Within r2SCAN, (V_O + F) near the interface of amorphous SiO2 with overlying monoclinic HfO2(001) (0.2 Å from interface 1 in m-HfO2) (remark: one site in one model; a metastable level in HSE06; the defect moves or rebonds away from this site; includes a wider rearrangement of the stack; its depth differs with its charge; the same calculation in HSE06 missed its lab check) is found to have a transition level above valence band of monoclinic HfO2 (+1/0) of 3.58 eV and a transition level above valence band of monoclinic HfO2 (0/-1) of 3.67 eV.